DFT results

1. orthorhombic titanium oxysulfate in Pnma: HSE06 magnetic moment 0.00 μB/atom
2. tetragonal Gd$_2$Cu$_2$As$_3$O in P4/nmm: r2SCAN+rVV10 magnetic moment 0.00 μB/atom